Calculated properties

[HSE06] ZnInGaO4 (space group R3m), Al on Ga's site, ordered model, neutral: on-site force constant of Al along the softest direction = 15.5 eV/Å², intermediate principal value of the onsite force-constant tensor Φii of the aluminum atom = 22.4 eV/Å², largest eigenvalue of the on-site force-constant matrix of Al = 22.4 eV/Å²
[HSE06] wurtzite AlN (space group P63mc): on-site force constant of Al along the softest direction = 20.6 eV/Å², intermediate principal value of the onsite force-constant tensor Φii of the aluminum atom = 22.8 eV/Å², largest eigenvalue of the on-site force-constant matrix of Al = 22.8 eV/Å²
[r2SCAN] cubic AlAs: on-site IFC of Al (isotropic) = 10.1 eV/Å²
[PBEsol] zincblende InP, Al incorporated on the In sublattice, neutral: on-site IFC of Al (isotropic) = 9.3 eV/Å²
[PBEsol] bixbyite In2O3, Al incorporated on the In sublattice, S6-symmetric In site, neutral: on-site force constant of Al along the softest direction = 10.2 eV/Å², intermediate principal value of the onsite force-constant tensor Φii of the aluminum atom = 13.0 eV/Å², largest eigenvalue of the on-site force-constant matrix of Al = 13.0 eV/Å²
[PBEsol] corundum-type Ga2O3, Al incorporated on the Ga sublattice, neutral: on-site force constant of Al along the softest direction = 15.5 eV/Å², intermediate principal value of the onsite force-constant tensor Φii of the aluminum atom = 17.7 eV/Å², largest eigenvalue of the on-site force-constant matrix of Al = 17.7 eV/Å²
[r2SCAN] hexagonal InN, Al incorporated on the In sublattice, neutral: on-site force constant of Al along the softest direction = 16.6 eV/Å², intermediate principal value of the onsite force-constant tensor Φii of the aluminum atom = 16.6 eV/Å², largest eigenvalue of the on-site force-constant matrix of Al = 16.7 eV/Å²
[r2SCAN] hexagonal GaN, Al incorporated on the Ga sublattice, neutral: on-site force constant of Al along the softest direction = 20.3 eV/Å², intermediate principal value of the onsite force-constant tensor Φii of the aluminum atom = 21.6 eV/Å², largest eigenvalue of the on-site force-constant matrix of Al = 21.6 eV/Å²